DFT results

When Hf2WSn3 in R-3m is calculated with PBEsol, the E_f is 0.17 eV per atom.
We ran rSCAN on Hf3Ta2NbC6 in P-3m1 and found that its E_f is -1.00 eV per atom.